{"formula": "Ca2Sn3O8", "sg": "C2/m", "xc": "r2SCAN", "single-particle level of the hole polaron measured from the VBM [eV]": 1.97, "self-trapped hole (STH) binding energy [eV]": 0.842}
{"formula": "high-temperature Ba3Y(BO3)3", "xc": "r2SCAN", "single-particle level of the hole polaron measured from the VBM [eV]": 2.03, "self-trapped hole (STH) binding energy [eV]": 0.825}